Simulation summary

Task: estimate the r2SCAN result for W2Ir3B5 (#187) (slab: large) (remark: −0.93 eV on another face).
Answer: hydrogen adsorption energy calculated with the r²SCAN functional -1.228 eV